DFT results

According to hybrid DFT (HSE06), trigonal LaNiO6Cl (P312, trigonal) (remark: not the ground state) has a calculated band gap of 3.4 eV.
At the hybrid DFT (HSE06) level, tetragonal BaAuSeF (P4/nmm, tetragonal) shows a calculated smallest valence-to-conduction band gap at the same k-point of 1.446 eV and a hole effective mass (harmonic mean over directions) of 0.600 m_e.